First-principles data

r2SCAN with semicore states gives an O atom (bonded to 1 In and 2 Ga at 1.82 to 2.13 Å) (the highest in coupling of 3 such) in amorphous In-Ga oxide (In:Ga = 1:5) (defect-free, quenched sample 8) (remark: such values missed their lab check; a learned potential made the glass) a C_Q(¹⁷O) of 6.45 MHz. r2SCAN+rVV10 gives the reaction O-Sb(NMe2)2* + H2O + H2O → O-Sb(NMe2)(OH)* + HNMe2 + H2O (co-reactant's ligand exchange; following O-H* + Sb(NMe2)3 → O-Sb(NMe2)2* + HNMe2; the grafted Sb is bonded to one O of the surface) on α-cristobalite SiO2(101) with 4.9 single silanols per nm² (1.63 nm² cell) a transition-state interatomic distance of the H–O bond made in the reaction of 1.34 Å, a transition-state interatomic distance of the H–N bond made in the reaction of 1.24 Å, a transition-state interatomic distance of the Sb–O bond made in the reaction of 2.42 Å, a TS bond length of the shorter of the two O–H bonds that are cleaved of 1.10 Å, a TS bond length of the longer of the two O–H bonds that are cleaved of 1.26 Å and a transition-state interatomic distance of the Sb–N bond broken in the reaction of 2.16 Å. r2SCAN on r2SCAN+rVV10 geometries gives a W atom (bonded to 6 F, and to 2 O of the surface) of intact adsorbed WF6 on hydroxylated monoclinic ZrO2(-111), with 4.5 bridging OH per nm² (coverage 0.75 per nm²) (remark: a bond of the surface opens) an atoms-in-molecules (AIM) charge on W in the ground state of 3.31 e. rev-vdW-DF2 predicts that Si3H8* → SiH3SiH2SiH2* + H* on the Si-terminated NbSi2(10-12) surface with 7.8 CH3O/nm² preadsorbed (1.53 nm² cell) (remark: this method missed its lab check on clean surfaces' barriers; the barrier may be too high, as the path starts above the reactants' lowest state; the surface itself rearranges; the layer rearranges into a higher form than its reference, and a lower one may exist; it binds differently on the clean surface) has a difference in gas-referenced transition-state energy between the covered and clean surfaces (covered − clean) of 3.02 eV. r²SCAN predicts that the Te_{Si}–H_{i} complex in diamond cubic Si (space group Fd-3m) (in its lowest form at each charge) has a minimum eigenvalue of the elastic dipole tensor P(q = +1), electron chemical potential at the VBM (positive for a defect that expands the host) of 8.8 eV, a middle of the three eigenvalues of the elastic dipole P, charge state q = +1, Fermi level pinned at the VBM, P > 0 for expansion of 8.8 eV and a P_1 in the +1 charge state for E_F = E_v (elastic dipole principal values ordered P_1 ≥ P_2 ≥ P_3, positive for dilatation of the crystal) of 12.1 eV. HISS predicts that V_O with 2 added F near the a-HfO2/a-Al2O3 interface (0.1 Å into the amorphous Al2O3 from interface 1) (remark: one site in one model; a nearby site is lower; a lower state of another sort isn't counted; includes a wider rearrangement of the stack; its depth differs with its charge; not checked against measurements) has an E_bind(2 F) referenced to free atoms, positive for binding, q = +1 for both initial and final states of 10.54 eV. HSE06 on r2SCAN geometries predicts that ZnO (hexagonal, P63mc) with 2.78% Mn occupancy on the Zn site (1.2×10²¹ cm⁻³) (periodic array of neutral dopants, at the undoped r2SCAN lattice, no spin-orbit coupling) (remark: not checked against measurements) has a v_doped/v_undoped (conduction band velocity, supercell folding corrected, at the filling level for one electron per dopant) of 1, an unfolded conduction-band spectral weight at the Fermi level expected for one electron per dopant of 99 %, a projection of the conduction band onto Mn atoms at the Fermi energy for one electron per dopant atom of 0.9 % and a replaced-atom character of the undoped conduction band at the energy corresponding to a filling of one electron per dopant of 1.3 %. ωB97M-V/C-PCM//B3LYP-D4 gives the aqueous cleavage of the Si-H bond of SiH2(SiH3)-H (a cluster model of silicon) by NH2O⁻ (3 further explicit waters, etchant at 1 mol/L, associative path) (remark: this method missed its lab check) a ΔG(separated reactants → reactant complex) at 25 °C of 20.8 kJ/mol, a first transition-state free energy referenced to the reactants at infinite separation (silicon–oxygen bond formation, 25 °C) of 38.1 kJ/mol, a free energy of the adduct intermediate relative to the isolated reactants at 25 °C of 3.6 kJ/mol, a G_rel of the second TS (Si–H bond rupture with H transfer, 25 °C, zero at the isolated reactants) of 62.8 kJ/mol and a Gibbs energy ΔG of the post-reactive complex relative to the reactants at infinite separation (25 °C) of -62.0 kJ/mol. HSE06 on r2SCAN geometries gives CdTe (F-43m) with Li on 6.25% of the Cd sites (9.0×10²⁰ cm⁻³) (periodic array of neutral dopants, at the undoped r2SCAN+rVV10 lattice, no spin-orbit coupling) (remark: not checked against measurements) a VBM position above E_F in the charged, jellium-compensated undoped cell with the same hole count of 0.209 eV. ωB97X-D3(BJ) gives the gas-phase proton-transfer reaction HfI4 + HCOOH → Hf(HCOO)I3 + HI a Hf-O bond length in the first product (bond formed by the reaction) of 2.16 Å, a Hf–O Mayer bond order in the first product (new bond) of 1.14, a net atomic charge of Hf in the first product by Hirshfeld partitioning of 0.52 e, a length of the newly formed H–I bond in the second product of 1.61 Å and a Mayer bond order (MBO) of the newly formed H–I bond in the second product of 0.99. GGA-PBEsol gives a Cl_{C} center in 4H-SiC (space group P6_3mc) (4H polytype, hexagonal (h) C site, charge -1) (remark: from a small supercell, whose images affect the defect strongly) a d(Cl–Si) for the 2 closest Si atoms of 2.20 Å, a k_stretch(Cl–Si) for the 2 nearest Si atoms of 4.3 eV/Å², a separation between chlorine and its 3rd closest neighbouring silicon atom of 2.54 Å, a Cl–Si stretching force constant for the 3rd nearest Si atom of 0.9 eV/Å², a d(Cl–Si) for the 4th nearest Si atom of 2.62 Å and a bond-stretching force constant k between Cl and its 4th closest Si atom of 1.1 eV/Å². transition-state theory on r2SCAN+rVV10 gives the reaction PH2C(CH3)3(g) → PHC(CH3)3* + H* (dissociative adsorption; PHC(CH3)3 goes to the Ga atom and H to the As atom) at two bonded surface atoms (bare Ga and bare As) on GaAs(110) clean surface (1.35 nm² cell) (remark: this method missed its lab check on barriers) a log₁₀ of the first-order rate constant for reaction from the adsorbed state, in s⁻¹, at 400 °C of 2.7, a log₁₀ of the first-order rate constant for reaction from the adsorbed state, in s⁻¹, at 550 °C of 4.6 and a log₁₀ of the first-order rate constant for reaction from the adsorbed state, in s⁻¹, at 700 °C of 5.9.